1. FeOPdTe [P4/nmm, tetragonal]: mBEEF (remark: doubtful: it relaxed to a cell whose proportions differ from the given one's by over 8%) cell volume per atom 17.1 A^3/atom
2. AgCuGeS2Te [Cm, monoclinic]: r²SCAN cell volume per atom 22.9 A^3/atom
3. AuBrI3K5 [Cm, monoclinic]: GGA-PBEsol energy of mixing ΔE_mix (reference states: K5AuI4 and K5AuBr4, both in space group C2/m) 3.264 meV per atom, hole eff. mass (directional harmonic avg.) 5.313 m_0
4. VNi2Ga intermetallic [Fm-3m, cubic]: HSE06 calculated bandgap energy 0.00 eV